When PrMn2SiGe (Cmcm) is calculated with PBEsol+SOC (remark: doubtful: the reference from which the result counts may be unsound), the formation energy referenced to the I4/mmm phases of PrMn2Si2 and PrMn2Ge2 is -4.828 meV atom⁻¹.